1. La$_{3}$YO$_{6}$ (space group R-3), -3% biaxial strain in (0001), no Poisson relaxation: DFT (PBE) conduction-band effective mass 0.62 m_e
2. Ga$_{3}$NSb$_{2}$ (space group Imm2): MACE-MPA-0 (machine-learned potential) (remark: without LO-TO splitting) top zone-centre optical mode 426 cm⁻¹
3. B$_{4}$AlNP$_{4}$ (space group R3m): PBEsol+D3 (remark: doubtful: it includes the strain energy of another functional's geometry) ΔE$_{f}$ -0.7 eV/atom
4. Ba$_{3}$Ti$_{2}$SnO$_{9}$ (space group Cmmm): DFT (PBE) (remark: doubtful) conduction-band effective mass 1.30 m_e
5. WTiSi$_{2}$ (space group Pmc2$_{1}$): SevenNet-0 (machine-learned potential) ΔE$_{f}$ -0.6 eV/atom
6. WMoS$_{3}$Se (space group P3m1), uniaxially strained by +3% along [1-100]: PBE+D3(BJ) conduction-band effective mass 0.75 m_e
7. Fe$_{3}$PdPtNi (space group P3m1), at the lattice parameters of Fe$_{3}$CoPtNi: DFT (PBE) net spin moment 1.6 μB/atom
8. VNbO$_{4}$ (space group I-4m2), spin polarisation off: MS2 mean atomic volume 11 A^3/atom
9. TaSnS$_{4}$ (space group P2/m): PBE+D3(BJ) ΔE$_{f}$ -0.8 eV/atom
10. CoNi3Si4 (space group R3), +4.5% shear strain between [0001] and [11-20]: DFT (PBE) mean nearest-neighbour (NN) spacing 2.345 Å, distance from silicon to the closest atom in its first coordination shell 2.319 Å, maximum first-shell Si–neighbour separation r$_{max}$ 2.835 Å
11. BAl$_{5}$N$_{6}$ (space group R32): MACE-MPA-0+D3(BJ) (machine-learned potential) mean atomic volume 9 A^3/atom
12. TaMoS$_{4}$, sheet, strained +4.5% along both in-plane axes: r2SCAN meta-GGA vacuum work function 6.2 eV